DFT results

* SnSi4Ge5 in Cm, monoclinic, neutral Sn-on-Ge antisite (SnGe) (site 4 of 5), 30-atom supercell, referenced to the pure elements: PET-MAD-S 1.6 (machine-learned potential) formation energy 0.5 eV
* SrSnS3 in Pnma, orthorhombic, neutral S vacancy (VS) (next to 2 Sn), 40-atom supercell, referenced to the pure elements: r2SCAN+D3(BJ)-ATM (remark: doubtful: it includes the strain energy of another functional's geometry) formation energy 2.1 eV
* TiSTe, neutral Ti vacancy (VTi) in a sheet, 36-atom simulation cell, biaxially strained in-plane by +3%, relative to the pure elements: PBEsol formation energy 4.0 eV
* Zr2GeSiO8 in Cmm2, orthorhombic, neutral Zr vacancy (VZr) (site 2 of 2), 24-atom supercell, referenced to the pure elements: PBE+rVV10L (remark: doubtful: it includes the strain energy of another functional's geometry) formation energy 15.0 eV
* α-cesium chloride in Pm-3m, cubic, neutral Cs vacancy (VCs), in the cesium-rich limit, using a cell of 32 atoms: SevenNet-0 (machine-learned potential) formation energy 3.2 eV
* lautite (CuAsS) in Pnma, orthorhombic, neutral S vacancy (VS), 24-atom supercell, referenced to the pure elements: r²SCAN formation energy 2.0 eV
* Ni2Al5 in P63/mmc, hexagonal, neutral Al vacancy (VAl) (next to 6 Al and 6 Ni), in the nickel-rich limit, using a cell of 28 atoms: PBEsol formation energy 0.3 eV
* Mg2CdHgTe4 in Pm, monoclinic, neutral Mg vacancy (VMg) (site 1 of 2), 32-atom supercell, referenced to the pure elements: MS2 (remark: doubtful: it includes the strain energy of another functional's geometry) formation energy 3.9 eV
* Pb2SeTe in P-1, triclinic, neutral Pb vacancy (VPb) (next to 2 Se and 4 Te), 24-atom supercell, referenced to the pure elements: rSCAN (remark: doubtful: it includes the strain energy of another functional's geometry) formation energy 1.9 eV
* In2AlAs2Sb in P3m1, trigonal, neutral In vacancy (VIn) (next to 4 As), 24-atom supercell, referenced to the pure elements: LDA (remark: doubtful: it includes the strain energy of another functional's geometry) formation energy 3.0 eV
* InGa3Al2N6 in Cm, monoclinic, neutral N self-interstitial (N_{i}), 24-atom supercell, referenced to the pure elements: PBE formation energy 3.9 eV
* rock-salt magnesium telluride, neutral Mg vacancy (VMg), in the tellurium-rich limit, using a cell of 54 atoms: r2SCAN+D3(BJ)-ATM formation energy 1.3 eV
* InGa2Se3 in P3m1, trigonal, neutral In vacancy (VIn) (site 2 of 2), 36-atom supercell, referenced to the pure elements: PBE+D3(BJ) formation energy 2.3 eV
* Au3PS3 in R3c, rhombohedral, neutral S-on-P antisite (SP), 28-atom supercell, referenced to the pure elements: PBEsol formation energy 1.3 eV
* KLaTi2O6 in P4/mmm, tetragonal, neutral K vacancy (VK), 40-atom supercell, referenced to the pure elements: vdW-DF2 (remark: doubtful: it includes the strain energy of another functional's geometry) formation energy 4.1 eV
* FeAsS in P21/c, neutral Fe-on-S antisite, 36-atom cell, from the pure elements: MACE-MPA-0 (machine-learned potential) formation energy 3.3 eV
* TiTaAl4 in Amm2, neutral Ti vacancy, 36-atom cell, from the pure elements: PBE (remark: doubtful: it includes the strain energy of another functional's geometry) formation energy 1.9 eV
* W4MoN5 in P-6m2, hexagonal, neutral N vacancy (VN) (site 2 of 3), 40-atom supercell, referenced to the pure elements: PBEsol formation energy 0.3 eV
* Ce2ZrS6 in P-3m1, trigonal, neutral Ce-on-Zr antisite (CeZr), 36-atom supercell, referenced to the pure elements: PBEsol formation energy -0.9 eV
* HfZrCN in P3m1, neutral C vacancy, 36-atom cell, from the pure elements: SevenNet-0 (machine-learned potential) formation energy 1.6 eV
* Hf3ZrO8 in I-42m, neutral O interstitial, 24-atom cell, from the pure elements: LDA (remark: doubtful: it includes the strain energy of another functional's geometry) formation energy 1.2 eV
* AuSn2 in Fm-3m, cubic, neutral Sn self-interstitial (Sn_{i}), in the tin-rich limit, using a cell of 24 atoms: PET-MAD-S 1.6 (machine-learned potential) formation energy 2.2 eV
* NbRuCuAl in Pmmm, orthorhombic, neutral Ru vacancy (VRu), 32-atom supercell, referenced to the pure elements: PBEsol formation energy 1.8 eV
* Al2PAs in Pmn21, orthorhombic, neutral Al vacancy (VAl) (next to 3 As and 1 P), 32-atom supercell, referenced to the pure elements: r²SCAN (remark: doubtful: it includes the strain energy of another functional's geometry) formation energy 4.9 eV
* HfNb3Al2C2 in P3m1, trigonal, neutral Al vacancy (VAl) (next to 6 Al and 6 Nb), 32-atom supercell, referenced to the pure elements: SevenNet-0 (machine-learned potential) formation energy 2.3 eV
* Pt2GeSi in Pmma, orthorhombic, neutral Ge-on-Pt antisite (GePt) (next to 2 Ge and 4 Si), 32-atom supercell, referenced to the pure elements: PET-OMat-S (machine-learned potential) formation energy 2.8 eV
* SnSi7C8 in Pm, neutral Li interstitial, 32-atom cell, from the pure elements: PBE+D3 (remark: doubtful: it includes the strain energy of another functional's geometry) formation energy 2.3 eV
* SnSiO4 in C2221, orthorhombic, neutral Si-on-Sn antisite (SiSn), 24-atom supercell, referenced to the pure elements: PBE formation energy -4.5 eV
* WTiCAl in R3m, rhombohedral, neutral C vacancy (VC), 28-atom supercell, referenced to the pure elements: RPBE (remark: doubtful: it includes the strain energy of another functional's geometry) formation energy 1.9 eV
* Bi3Te2Se in P3m1, trigonal, neutral Bi-on-Se antisite (BiSe) (3-fold site), 36-atom supercell, referenced to the pure elements: PBE+D4 (remark: doubtful: it includes the strain energy of another functional's geometry) formation energy 0.9 eV
* TiNbCN in R3m, rhombohedral, neutral C vacancy (VC), 28-atom supercell, referenced to the pure elements: PBEsol formation energy 0.9 eV
* Ca3Ag3PAs2 in P3, trigonal, neutral Ca vacancy (VCa), 27-atom supercell, referenced to the pure elements: PBEsol formation energy 3.7 eV